formula	space group	method	remark	result
CsTaO$_3$	R$\bar{3}$, #148	TASK	-	hole mass (harmonic mean over directions) 1.899 m_e
CsKLi2ZrS4	P2	r2SCAN+SOC	-	hole mass (harmonic mean over directions) 1.354 m_e
Be$_2$Cd$_3$STe$_4$	Imm2, #44	PBEsol+D3(BJ)	-	hole mass (harmonic mean over directions) 0.449 m_e
AgAuAl2S4	I-4	GGA-PBEsol	-	hole mass (harmonic mean over directions) 0.613 m_e; highest zone-centre vibration of the computed cell 437.2 cm⁻¹
CaMgY$_4$O$_8$	Amm2, #38	vdW-DF-cx	doubtful	hole mass (harmonic mean over directions) 1.237 m_e
NaLi$_2$N$_9$	C2/m, #12	GGA-PBEsol	doubtful	hole mass (harmonic mean over directions) 2.082 m_e
Au$_2$GaAlO$_4$	Pnnm, #58	r²SCAN	doubtful: two programs disagree under PBEsol	hole mass (harmonic mean over directions) 0.893 m_e
Rb$_2$HgSiSe$_4$	I$\bar{4}$2m, #121	r2SCAN+SOC	doubtful	hole mass (harmonic mean over directions) 1.373 m_e
AgLiHgSiTe$_4$	I$\bar{4}$, #82	mBJ	doubtful	hole mass (harmonic mean over directions) 0.889 m_e
ScIn$_2$Ga$_2$N$_5$	R3m, #160	LDA	-	hole mass (harmonic mean over directions) 0.382 m_e
CdZn$_4$S$_2$Te$_3$	R3m, #160	GGA-PBEsol	-	hole mass (harmonic mean over directions) 0.202 m_e; shear modulus (Hill average) 23.45 GPa; Young's modulus (Hill average) 61.69 GPa; elastic constant C11 92.00 GPa; elastic constant C12 38.83 GPa
Y$_2$Cl$_2$I$_3$Br	P1, #1	rVV10	-	hole mass (harmonic mean over directions) 1.090 m_e; shear modulus (Hill average) 4.98 GPa; Young's modulus (Hill average) 13.03 GPa; highest zone-centre vibration of the computed cell 248.9 cm⁻¹; energy of mixing from YClBr2 and YClI2 in the C2/m structure 1.713 meV/atom; Poisson's ratio (Hill average) 0.308
Cu2ScInS3Te	P1	HISS	-	hole mass (harmonic mean over directions) 0.881 m_e
InSb$_3$STe$_5$	Pm, #6	r2SCAN+D3(BJ)	doubtful: the gap is so narrow that the bands may be inverted	hole mass (harmonic mean over directions) 0.218 m_e
Ga5AlP4Sb2	Pmm2	MS1	-	hole mass (harmonic mean over directions) 0.241 m_e
Cd$_5$ZnTe$_4$Se$_2$	Cm, #8	LDA	-	hole mass (harmonic mean over directions) 0.110 m_e
Mg$_2$Zn$_2$SnGeO$_8$	C2/m, #12	r²SCAN	doubtful	hole mass (harmonic mean over directions) 1.755 m_e
Rb$_2$Mg$_2$AsBi	P4mm, #99	TASK	-	hole mass (harmonic mean over directions) 0.595 m_e
GeSn$_2$C$_3$	P3m1, #156	GGA-PBEsol	-	hole mass (harmonic mean over directions) 0.309 m_e; shear modulus (Hill average) 100.1 GPa; Young's modulus (Hill average) 244.6 GPa; elastic constant C11 286.5 GPa; elastic constant C12 87.14 GPa
SrSnS2	R-3m	TASK	-	hole mass (harmonic mean over directions) 0.401 m_e
Zn$_2$AlBiO$_6$	R3, #146	GGA-PBEsol	-	hole mass (harmonic mean over directions) 2.170 m_e; shear modulus (Hill average) 47.51 GPa; Young's modulus (Hill average) 129.6 GPa; elastic constant C11 295.6 GPa; elastic constant C12 137.8 GPa
Mg$_2$Cd$_2$Zn$_2$Te$_5$Se	Pm, #6	r²SCAN	-	hole mass (harmonic mean over directions) 0.322 m_e; highest zone-centre vibration of the computed cell 279.3 cm⁻¹; energy of mixing from MgCdZnTe3 and MgCdZnSe3 in the R3m structure -9.770 meV/atom
LiCuAl$_2$Se$_4$	I$\bar{4}$2m, #121	GGA-PBEsol	doubtful	hole mass (harmonic mean over directions) 0.575 m_e
Cs$_3$Rb$_2$AgSb$_2$	R$\bar{3}$m, #166	rev-vdW-DF2	-	hole mass (harmonic mean over directions) 0.995 m_e
ZnAl$_2$HfO$_6$	R3, #146	r²SCAN	-	hole mass (harmonic mean over directions) 1.869 m_e
ordered BaSe$_{1.5}$S$_{0.5}$	P1, #1	r²SCAN	-	hole mass (harmonic mean over directions) 1.219 m_e
KLi2P	R-3m	r²SCAN	-	hole mass (harmonic mean over directions) 0.494 m_e
ZnHgIn$_2$F$_{10}$	P$\bar{1}$, #2	GGA-PBEsol	-	hole mass (harmonic mean over directions) 3.409 m_e; shear modulus (Hill average) 15.57 GPa; Young's modulus (Hill average) 40.75 GPa; highest zone-centre vibration of the computed cell 547.0 cm⁻¹; Poisson's ratio (Hill average) 0.308; longitudinal speed of sound in a polycrystal 3.195 km/s
Ca$_2$CdZnSe$_4$	Amm2, #38	r²SCAN	-	hole mass (harmonic mean over directions) 1.599 m_e
In3Ga3S3Te2Se	P31m	rVV10	-	hole mass (harmonic mean over directions) 0.295 m_e; shear modulus (Hill average) 14.07 GPa; Young's modulus (Hill average) 36.19 GPa; highest zone-centre vibration of the computed cell 255.7 cm⁻¹; energy of mixing from InGaSSe and InGaSTe in the P3m1 structure 0.051 meV/atom; Poisson's ratio (Hill average) 0.286
ordered Cd$_{0.2}$Zn$_{0.8}$Te	R3m, #160	r2SCAN+D4	-	hole mass (harmonic mean over directions) 0.316 m_e
MgSn$_2$S$_2$Se	I4/mmm, #139	SCAN	-	hole mass (harmonic mean over directions) 0.199 m_e